Relaxed structures from a DFT study of Sn on Ga's site next to a vacancy of In in InGaZnO4 (P2/m)

They can include metastable forms and reference structures, such as a clean host or a free molecule. Learned potentials proposed many of the starting structures, and made any amorphous part.

A periodic cell (Ga23In23O96SnZn24, charge +1, net moment 1 μB), relaxed in HSE06:
167
Lattice="-6.6269 -7.6318 8.5523 -6.6422 7.5823 -8.6074 -3.3892 -9.5682 -8.6349" pbc="T T T"
O -9.931 -2.037 -14.946
O -8.15 -3.006 -12.888
O -13.313 -5.784 -12.806
O -6.703 -5.784 -12.798
O -10.011 -5.79 -12.707
O -8.316 2.854 -12.665
In -8.397 -4.749 -11.716
In -8.353 0.938 -11.694
In -11.63 -4.869 -11.599
O -11.701 -6.807 -10.674
O -6.709 -3.882 -10.657
O -8.345 -6.709 -10.558
O -10.009 -4.1 -10.494
O -8.209 -0.949 -10.533
Ga -14.958 -6.737 -8.708
Zn -11.657 -6.745 -8.697
Ga -8.366 -6.748 -8.655
Zn -5.07 -6.695 -8.711
Ga -10.051 -3.884 -8.668
Zn -6.683 -3.845 -8.711
Ga -5.05 -1.006 -8.613
Ga -6.686 1.84 -8.6
O -13.384 -7.731 -8.468
Zn -8.392 -1.031 -8.53
O -6.763 -7.71 -8.406
O -10.091 -2.024 -8.376
O -6.723 3.719 -8.424
O -9.948 -7.662 -8.301
O -8.399 -4.853 -8.278
O -4.995 -4.771 -8.276
O -6.646 -1.929 -8.267
O -8.288 0.922 -8.293
O -11.628 -4.811 -8.25
O -13.33 -9.622 -6.552
O -6.73 -9.608 -6.469
O -14.915 -6.718 -6.504
O -11.7 -1.02 -6.457
O -6.691 1.826 -6.456
O -8.336 4.665 -6.453
O -9.933 -9.562 -6.362
O -11.579 -6.708 -6.352
O -8.392 -6.747 -6.418
O -5.046 -6.647 -6.372
O -10.035 -3.894 -6.39
O -3.415 -3.87 -6.426
O -5.065 -1.003 -6.433
O -4.915 4.713 -6.377
O -13.241 -3.832 -6.337
O -6.645 -3.811 -6.316
O -8.281 -0.958 -6.338
O -9.904 1.901 -6.323
Ga -14.895 -10.614 -6.189
Zn -5.032 -10.562 -6.217
Zn -8.341 -4.811 -6.161
Zn -11.645 -10.566 -6.115
Ga -8.325 -10.53 -6.136
Zn -13.252 -7.714 -6.097
Ga -9.986 -7.688 -6.144
Sn -3.331 -7.649 -6.123
Ga -11.647 -4.825 -6.144
Ga -5.022 -4.757 -6.106
Zn -10.013 -1.944 -6.062
Ga -6.658 -1.914 -6.117
Ga -8.298 0.934 -6.12
Zn -6.726 -7.696 -6.034
Zn -3.361 -1.921 -6.044
Zn -4.989 0.926 -6.034
Zn -6.633 3.756 -6.041
O -5.164 -10.597 -4.204
O -8.309 -10.512 -4.193
O -10.006 -7.689 -4.208
O -3.336 -7.475 -4.176
O -11.661 -4.833 -4.204
O -8.321 -4.803 -4.186
O -5.026 -4.805 -4.185
O -13.297 -1.951 -4.22
O -6.663 -1.941 -4.191
O -8.293 0.909 -4.192
O -9.986 -13.369 -4.117
O -11.597 -10.551 -4.134
O -13.317 -7.682 -4.113
O -6.66 -7.662 -4.074
O -9.953 -1.936 -4.085
O -3.329 -1.911 -4.061
O -11.592 0.924 -4.097
O -4.961 0.945 -4.052
In -13.316 -9.641 -3.216
In -11.673 -12.454 -3.124
In -8.334 -12.422 -3.114
In -10.002 -9.594 -3.092
In -11.66 -6.74 -3.094
In -8.328 -6.744 -3.092
In -13.303 -3.856 -3.094
In -10.009 -3.844 -3.1
In -6.64 -3.844 -3.082
In -3.357 -3.829 -3.058
In -11.629 -0.992 -3.103
In -8.306 -0.99 -3.066
In -4.988 -0.97 -3.059
In -1.681 -0.956 -3.072
In -9.947 1.859 -3.089
In -6.625 1.882 -3.056
In -6.677 -9.534 -2.963
In -4.994 -6.767 -3
In -3.324 1.907 -3.049
O -11.677 -14.368 -2.115
O -6.685 -11.493 -2.067
O -8.408 -8.627 -2.059
O -9.977 -5.763 -2.133
O -11.664 -2.908 -2.096
O -5.019 -2.885 -2.067
O -6.658 -0.041 -2.066
O -8.356 -14.336 -2.003
O -9.999 -11.496 -1.983
O -11.688 -8.651 -2.002
O -13.311 -5.787 -1.997
O -6.703 -5.726 -1.984
O -3.366 -5.731 -2.044
O -8.309 -2.933 -2.006
O -9.961 -0.045 -1.969
O -5.203 -8.533 -1.868
O -1.686 -2.851 -1.937
O -3.315 -0.006 -1.933
Zn -13.242 -0.087 -0.164
Ga -10.021 -11.486 -0.051
Zn -6.684 -11.466 -0.076
Zn -8.35 -8.614 -0.076
Zn -9.972 -5.768 -0.126
Zn -3.348 -5.726 -0.066
Zn -11.619 -2.927 -0.101
Zn -4.987 -2.879 -0.081
Zn -6.624 -0.037 -0.081
Ga -5.063 -8.601 -0.013
Ga -6.679 -5.747 -0.025
Ga -8.316 -2.919 -0.04
Ga -1.687 -2.896 -0.01
Ga -9.948 -0.053 -0.029
Ga -3.336 -0.023 -0.008
O -11.691 -6.758 0.116
O -8.337 -1.04 0.141
O -8.408 -12.456 0.162
O -10.073 -9.611 0.167
O -5.068 -6.697 0.221
O -6.7 -3.869 0.175
O -9.904 -3.841 0.234
O -1.708 -0.993 0.225
O -9.937 -15.26 0.292
O -6.66 -9.546 0.342
O -8.269 -6.675 0.28
O -3.29 -3.791 0.313
O -11.551 -0.975 0.278
O -4.92 -0.948 0.311
O -8.347 -2.923 2.125
O -6.708 -5.751 2.156
O -9.911 -5.724 2.227
O -8.277 -8.56 2.254
O -4.906 -2.835 2.292
Ga -6.655 -9.528 2.444
Ga -8.298 -6.681 2.442
Zn -8.31 -12.354 2.519
Zn -4.994 -6.664 2.517
Ga -9.93 -3.855 2.457
Zn -6.634 -3.821 2.531
Ga -3.298 -3.809 2.491
O -8.307 -6.682 4.385
In -6.632 -5.723 5.475
O -6.661 -7.63 6.497

A periodic cell (Ga23In23O96SnZn24, charge -1, net moment 1 μB), relaxed in HSE06:
167
Lattice="-6.6269 -7.6318 8.5523 -6.6422 7.5823 -8.6074 -3.3892 -9.5682 -8.6349" pbc="T T T"
O -9.942 -2.048 -14.973
O -8.135 -3.011 -12.886
O -13.363 -5.818 -12.837
O -6.703 -5.786 -12.798
O -9.991 -5.784 -12.724
O -8.314 2.853 -12.658
In -11.636 -4.764 -11.678
In -8.412 -4.738 -11.679
In -8.348 0.936 -11.692
O -11.717 -6.749 -10.724
O -6.692 -3.876 -10.665
O -8.346 -6.719 -10.568
O -10.02 -4.123 -10.469
O -8.205 -0.952 -10.537
Zn -11.665 -6.715 -8.756
Ga -13.345 -9.611 -8.664
Ga -14.969 -6.737 -8.711
Zn -5.073 -6.689 -8.713
Zn -6.695 -3.856 -8.698
Ga -6.725 -9.588 -8.615
Ga -8.372 -6.718 -8.641
Ga -10.032 -3.906 -8.638
Ga -5.043 -1.012 -8.618
Ga -6.682 1.834 -8.601
Ga -8.331 4.693 -8.589
O -13.384 -7.719 -8.477
Zn -8.392 -1.045 -8.53
O -6.761 -7.697 -8.434
O -10.09 -2.02 -8.382
O -6.714 3.711 -8.433
O -9.973 -7.638 -8.336
O -8.381 -4.849 -8.34
O -4.986 -4.769 -8.284
O -6.639 -1.925 -8.281
O -8.28 0.912 -8.296
O -11.647 -4.812 -8.242
O -13.349 -9.611 -6.552
O -6.752 -9.594 -6.517
O -8.403 -6.755 -6.453
O -14.925 -6.729 -6.496
O -6.693 1.824 -6.455
O -8.339 4.651 -6.495
O -9.946 -9.548 -6.397
O -5.043 -6.64 -6.374
O -10.043 -3.898 -6.42
O -3.414 -3.864 -6.416
O -11.696 -1.033 -6.43
O -5.055 -1.01 -6.429
O -4.915 4.719 -6.388
O -11.585 -6.705 -6.335
O -13.25 -3.837 -6.311
O -6.617 -3.797 -6.307
O -8.271 -0.967 -6.334
O -9.897 1.891 -6.337
Ga -14.909 -10.611 -6.179
Ga -8.337 -10.522 -6.15
Ga -9.987 -7.674 -6.156
Ga -11.64 -4.818 -6.155
Zn -11.653 -10.55 -6.124
Zn -13.251 -7.704 -6.099
Sn -3.344 -7.663 -6.119
Zn -8.336 -4.814 -6.08
Ga -5.022 -4.75 -6.095
Zn -10.008 -1.971 -6.058
Ga -6.647 -1.926 -6.11
Ga -8.294 0.924 -6.12
Zn -5.073 -10.579 -6.035
Zn -6.742 -7.686 -6.045
Zn -3.355 -1.923 -6.029
Zn -4.992 0.92 -6.031
Zn -6.636 3.761 -6.045
O -5.216 -10.616 -4.162
O -8.368 -10.523 -4.23
O -10 -7.685 -4.216
O -3.329 -7.464 -4.176
O -11.653 -4.832 -4.202
O -5.01 -4.807 -4.172
O -13.297 -1.952 -4.202
O -6.659 -1.93 -4.18
O -8.295 0.909 -4.196
O -9.991 -13.373 -4.124
O -11.591 -10.541 -4.146
O -13.313 -7.683 -4.111
O -6.648 -7.634 -4.093
O -8.302 -4.804 -4.086
O -9.945 -1.94 -4.076
O -11.594 0.916 -4.095
O -4.967 0.941 -4.052
O -3.331 -1.913 -4.042
In -13.305 -9.643 -3.213
In -11.673 -12.449 -3.133
In -8.334 -12.413 -3.13
In -9.982 -9.587 -3.104
In -6.601 -9.57 -3.058
In -11.647 -6.74 -3.103
In -8.311 -6.728 -3.085
In -13.292 -3.86 -3.09
In -9.973 -3.869 -3.092
In -6.658 -3.859 -3.079
In -11.621 -0.999 -3.095
In -8.305 -0.986 -3.064
In -9.948 1.878 -3.099
In -6.633 1.911 -3.055
In -4.993 -6.771 -2.993
In -3.359 -3.832 -3.04
In -4.995 -0.967 -3.042
In -1.682 -0.961 -3.044
In -3.333 1.907 -3.037
O -11.674 -14.365 -2.121
O -8.362 -8.642 -2.098
O -10 -5.793 -2.099
O -11.644 -2.92 -2.095
O -5.033 -2.891 -2.063
O -6.669 -0.02 -2.066
O -8.372 -14.339 -2.003
O -10.006 -11.494 -1.989
O -6.744 -11.508 -2.043
O -11.675 -8.652 -2.006
O -13.307 -5.795 -1.996
O -3.357 -5.74 -2.033
O -8.304 -2.898 -1.969
O -9.958 -0.03 -1.97
O -6.67 -5.732 -1.942
O -1.679 -2.864 -1.927
O -3.321 -0.007 -1.927
O -5.24 -8.499 -1.838
Ga -10.022 -11.485 -0.061
Zn -6.689 -11.467 -0.091
Zn -8.325 -8.626 -0.128
Zn -9.968 -5.78 -0.114
Zn -3.345 -5.737 -0.056
Zn -11.611 -2.931 -0.102
Zn -4.996 -2.88 -0.077
Zn -13.263 -0.102 -0.135
Zn -6.632 -0.012 -0.08
Ga -5.06 -8.61 -0.006
Ga -6.671 -5.757 -0.013
Ga -8.317 -2.909 -0.03
O -11.694 -6.768 0.136
O -8.421 -12.462 0.183
O -10.058 -9.608 0.158
O -6.709 -3.875 0.203
O -9.898 -3.848 0.25
O -8.345 -1.026 0.163
O -1.718 -0.997 0.205
O -9.942 -15.261 0.292
O -8.262 -6.695 0.295
O -5.06 -6.702 0.269
O -3.299 -3.8 0.295
O -11.549 -0.978 0.262
O -4.938 -0.946 0.284
O -6.659 -9.551 0.374
O -8.353 -2.914 2.134
O -6.714 -5.757 2.176
O -9.91 -5.728 2.232
O -8.277 -8.567 2.283
O -4.911 -2.832 2.259
Zn -8.316 -12.361 2.52
Ga -6.656 -9.536 2.454
Ga -8.299 -6.693 2.452
Zn -4.99 -6.674 2.518
Ga -9.933 -3.854 2.464
Zn -6.636 -3.819 2.526
Ga -3.304 -3.811 2.484
O -8.312 -6.687 4.398
In -6.632 -5.727 5.478
O -6.653 -7.632 6.509
